First-principles data

Ta<sub>3</sub>Ni<sub>5</sub>P<sub>4</sub> in Pm by DFT (r2SCAN) → computed band-gap energy 0.0 eV
cadmium germanium phosphide chalcopyrite by r2SCAN+rVV10 → calculated density 4.62 g cm⁻³, energy above the lowest-energy combination of other phases -24 meV/atom, atomization energy per atom 3.28 eV/atom; vs expt.: density = 4.48 g/cm³ (chalcopyrite)
Rb<sub>3</sub>(NO<sub>2</sub>)I<sub>2</sub> in P1 by r2SCAN+rVV10 → calculated density 3.36 g cm⁻³, atomization energy per atom 3.34 eV/atom
SrIn<sub>4</sub> in I4/mmm by DFT (PBEsol) → magnetic moment per atom 0.0 μB/atom
TlBa<sub>4</sub>S<sub>5</sub> in I4/m by DFT (r2SCAN) → calculated density 4.76 g cm⁻³, energy above the lowest-energy combination of other phases 71 meV/atom, atomization energy per atom 4.45 eV/atom, DOS at E<sub>F</sub> 0.40 per eV per atom
Os<sub>3</sub>GaSiP in P2<sub>1</sub>2<sub>1</sub>2<sub>1</sub> by r2SCAN with spin-orbit coupling → valence-band-edge spin splitting calculated with r²SCAN 316 meV, spin splitting at the bottom of the conduction band with the r2SCAN meta-GGA 138 meV, α<sub>R</sub> (CBM, r2SCAN) 0.85 eV Å, fraction of the CBM spin texture along a single axis (r2SCAN) 100 %, overall uniaxial spin fraction at the conduction band minimum in r²SCAN 100 %
Tl<sub>2</sub>TeO<sub>3</sub> (thallium tellurite) in P2<sub>1</sub>/c by a fit to the RPA's screening (on r2SCAN's bands) → inverse range of the dielectric screening 1.24 Å⁻¹
Mg<sub>2</sub>Pt in Pnma by r2SCAN, for the best-conducting or the mean polarisation → lowest plasmon energy for the electric field along the most conductive direction or averaged over directions 14.00 eV
NiGe<sub>3</sub>P<sub>4</sub> in P-43m by r2SCAN+rVV10 → formation energy -0.2 eV/atom
In3AlAsP3 in Pmm2 by hybrid DFT (HSE06) → formation energy -0.4 eV/atom
Re2TcB in Cmcm by DFT (r2SCAN) → calculated density 16.34 g cm⁻³, energy above the lowest-energy combination of other phases -3 meV/atom, atomization energy per atom 7.14 eV/atom, DOS at E<sub>F</sub> 0.59 per eV per atom
InF<sub>3</sub>·3H<sub>2</sub>O in Pc by r2SCAN+rVV10 → calculated density 2.94 g cm⁻³, energy above the lowest-energy combination of other phases -12 meV/atom, atomization energy per atom 3.77 eV/atom
InTiO3 in P-31m by hybrid DFT (HSE06) → computed lowest direct bandgap 4.08 eV, calculated density 4.52 g cm⁻³, energy above the lowest-energy combination of other phases 4 meV/atom
ZrZnAl in Imma by DFT (r2SCAN) (remark: the magnetic order is undecided) → maximum on-site magnetic moment 0.37 μB, magnetisation μ<sub>0M</sub> 0.00 T, unsigned degree of spin polarisation at E<sub>F</sub> 0.0 %, magnetic energy difference ΔE = E<sub>other</sub> − E<sub>FM</sub> (lowest-energy other order) -4 meV per magnetic atom
LiBiS<sub>2</sub> in Fd-3m by DFT (r2SCAN) (remark: without LO-TO splitting) → highest-frequency Γ mode without LO–TO splitting 261 cm^-1
NdLuO2Br2 in P4mm by r2SCAN+rVV10 (remark: 4f moments left out) → magnetic moment per atom 0.0 μB/atom
Li<sub>3</sub>Ba in P-3m1 by DFT (r2SCAN) (remark: the magnetic order is undecided) → magnetic moment per atom 0.1 μB/atom
inverse perovskite LiSrF<sub>3</sub> by r2SCAN+rVV10 (remark: with a line 82% as strong at 508 cm⁻¹) → strongest IR peak wavenumber 130 cm^-1
VMo<sub>3</sub>C<sub>4</sub> in R3m by DFT (r2SCAN) → computed band-gap energy 0.0 eV
TiSiTe in P4/nmm by rev-vdW-DF2 → formation energy -0.6 eV/atom
BaZnAsF in P4/nmm by DFT (r2SCAN) → magnetic moment per atom 0.0 μB/atom
ScZnGe in Pnma by DFT (PBE) → magnetic moment per atom 0.0 μB/atom
ScBe<sub>4</sub>P<sub>4</sub> in P-3m1 by DFT (r2SCAN) → V/N 15 Å³/atom
MnGe3Se4 in R3m by hybrid DFT (HSE06) → computed lowest direct bandgap 0.54 eV